crystal & case & theory & remark & result \\
\hline
a-InGaZnO4 (low density, 4.75 g/cc) & O atom (bonded to 2 Ga and 1 Zn; 3.82 Å from the defect) at interstitial H (charge +1; as a hydroxyl; nearest metals Zn at 2.6 Å, In at 2.6 Å, In at 2.7 Å, Ga at 3.3 Å and Ga at 3.6 Å) & r2SCAN & such values missed their lab check; a learned potential made the glass; includes a lasting rearrangement of the glass & ¹⁷O quadrupole coupling C_Q (eQV_zz/h) 5.84 MHz; quadrupole asymmetry parameter η 0.37 \\
non-crystalline In-Zn oxide of metal composition In:Zn = 1:5 & O atom (bonded to 1 In and 3 Zn; 3.32 Å from the defect) at an O vacancy (charge 0; the missing O was bonded to 4 Zn; nearest metals Zn at 1.5 Å, Zn at 1.8 Å, Zn at 2.0 Å, Zn at 2.4 Å and Zn at 3.2 Å) & HSE06 on r²SCAN geometries & such values missed their lab check; a learned potential made the glass & ¹⁷O quadrupole coupling C_Q (eQV_zz/h) -2.26 MHz \\